DFT results

Formula; Symmetry; Case; Theory; Result
Ba₆SSe₃Te₂ (100) surface; C2/m, no. 12; top layer Ba₂TeSe, then Ba₂SeS; r2SCAN+rVV10; "outward displacement of the outermost Te atoms relative to the slab centre 0.11 Å; outward displacement of the outermost Se atoms relative to the slab centre -0.12 Å"
orthorhombic mercury monoxide (011) surface; -; top layer O, then 2 Hg; r2SCAN+rVV10; outward displacement of the outermost O atoms relative to the slab centre -0.10 Å
hexagonal yttrium sesquioxide (0001) surface; P-3m1, no. 164; top layer O, then Y; r2SCAN; outward displacement of the outermost O atoms relative to the slab centre 0.03 Å
KF·2H₂O (010) surface; Pmc2₁, no. 26; top layer FH₂, then H; r2SCAN+rVV10; "outward displacement of the outermost H atoms relative to the slab centre -0.45 Å; outward displacement of the outermost F atoms relative to the slab centre -1.34 Å"